We ran DFT (LDA) on a perovskite cell of 8 CaTiO3 units with 7 of its titanium atoms replaced by hafnium (disorder modeled by one quasirandom supercell at zero stress) (remark: not checked against measurements) and found that its formation energy relative to 0.125 perovskite CaTiO3 + 0.875 perovskite CaHfO3 is 36.3 meV per formula unit.